Computed values

compound	symmetry	system	method	result
CsBaNb22Bi4	P4mm	-	r²SCAN+rVV10	net moment 0.0 μB/atom
ScAsO4	P21/c	(11-1) surface	band alignment in G0W0 (on r²SCAN's bands)	ionisation energy by G0W0 8.30 eV; electron affinity by G0W0 at the most stable face 3.85 eV
FeSiN₂	Pna2₁	-	HSE	theoretical least direct gap 3.49 eV
zinc iron titanium oxide Zn₁₁Fe₆Ti₆O₃₂	C2/m	-	r²SCAN+U	shear modulus 66 GPa; Young's modulus 176 GPa